DFT results

Formula & Symmetry & System & Functional & Remark & Ionisation energy I at the semilocal level [eV] & EA (semi-local DFT) [eV] & observed \\
\hline
sulvanite-type Cu3VTe4 & P-43m & (100) surface, against: TiO2 & r2SCAN+rVV10 & - & 4.40 & 3.67 & - \\
InSeO5H & Pnma & (010) surface & r2SCAN & about 1.1 eV more on a face of like energy; the crystal distorts in a learned potential & 8.55 & 5.42 & - \\
TaGaMgCaO6 & Pc & (010) surface, against: SiC & r2SCAN & about 1.4 eV less on a face of like energy & 8.07 & 3.34 & - \\
GaZnOF3 & Pmn21 & (010) surface & r2SCAN+rVV10 & - & 8.09 & 4.91 & - \\
B1 BaTe & - & (100) surface, atoms: as cut & r2SCAN+rVV10 & - & 4.37 & 2.45 & BaTe (cubic, Fm-3m): ionisation energy = 4.8 eV (298 K, photoelectric threshold), electron affinity = 1.43 eV (298 K) \\
InCl & Cmcm & (010) surface & r2SCAN+rVV10 & - & 4.26 & 3.14 & - \\
PtLiAsS2 & P21 & (001) surface, against: InP & r2SCAN+rVV10 & about 0.8 eV less on a face of like energy & 5.97 & 4.15 & - \\
V2HgO6 & C2/m & (201) surface & r2SCAN+rVV10 & - & 7.60 & 5.46 & - \\
NaYTe2 & R-3m & (10-14) surface & r2SCAN+rVV10 & about 1.7 eV less on a face of like energy & 4.99 & 3.51 & - \\
CdBa2O3 & Imm2 & (010) surface & r2SCAN+rVV10 & - & 2.88 & 1.41 & - \\
Li8Zn4GaGe2VS16 & P-42m & (110) surface & r2SCAN+rVV10 & a learned potential puts a cut that couldn't be used 0.12 J/m² lower & 6.19 & 4.26 & - \\
Ba4Li2OF8 & P4/mmm & (102) surface & r2SCAN & the crystal distorts in a learned potential & 3.46 & 0.21 & - \\
Al2Os2Ru3FeMgSi7 & P-1 & (10-1) surface & r2SCAN+rVV10 & about 1.0 eV more on a face of like energy & 3.54 & 3.20 & - \\
VScO4 & C2/c & (010) surface & r2SCAN+rVV10 & - & 7.81 & 5.49 & - \\
AlGa2S4 & R-3m & (0001) surface & r2SCAN+rVV10 & - & 7.62 & 5.65 & - \\
CaMg3Cd4Ge8N16 & P1 & (100) surface, against: water & r2SCAN+rVV10 & from the mean of two faces 0.7 eV apart & 5.61 & 3.43 & - \\